First-principles data

LDA predicts that Ti6CuAl5 (No. 65) has a density of states within about 0.4 eV of the Fermi level of 0.940 states/eV per atom. PBEsol predicts that a vanadium atom occupying a niobium lattice site (site 2 of 2) in Ta2Nb2TiC5 (No. 160) (1/8 substitution) has a density of states within about 0.4 eV of the Fermi level of 0.339 states/eV per atom. HSE06 gives the neutral Cu_Al defect (site 1 of 6) in Ru2Ni3CuAl6 (No. 99) (48-atom host supercell) a density of states within about 0.4 eV of the Fermi level of 0.307 states/eV per atom. BLYP predicts that Zr6N5O (C2/m) has a density of states within about 0.4 eV of the Fermi level of 0.358 states/eV per atom. PBEsol predicts that Zr4RuRh3 (No. 38) has a density of states within about 0.4 eV of the Fermi level of 0.507 states/eV per atom and a highest zone-centre vibration of the computed cell of 234.2 cm⁻¹. HSE06 predicts that the Cl_Te defect (site 3 of 3) in Ag2AlTe3 (No. 9) (1/18 substitution) has a density of states within about 0.4 eV of the Fermi level of 0.385 states/eV per atom. r2SCAN+rVV10+SOC predicts that the Pb_In defect (11-fold site) in Sc3Ni2In4 (No. 174) (1/12 substitution) has a density of states within about 0.4 eV of the Fermi level of 0.364 states/eV per atom. HSE06 predicts that the Na_Sr defect in Sr2RuRhO6 (No. 148) (1/6 substitution) has a density of states within about 0.4 eV of the Fermi level of 0.128 states/eV per atom, a spin polarisation near the Fermi level of -54.02 %, a net spin moment of the cell of 10 μB and a largest spin moment on one atom of 1.723 μB. WC predicts that the neutral V_Ga defect in MgPd4Zn2Ga (No. 123) (32-atom host supercell) has a density of states within about 0.4 eV of the Fermi level of 0.261 states/eV per atom. BEEF-vdW gives BaPbRhGe2 (No. 42) a density of states within about 0.4 eV of the Fermi level of 0.474 states/eV per atom. HSE06 predicts that the neutral V_P defect in Ca2Rh3P (No. 166) (24-atom host supercell) has a density of states within about 0.4 eV of the Fermi level of 0.342 states/eV per atom. r2SCAN predicts that V substituting for Ti (3-fold site) in Ti2CoAl (Cm) (1 in 18) has a density of states within about 0.4 eV of the Fermi level of 0.854 states/eV per atom and a spin polarisation near the Fermi level of -10.14 %.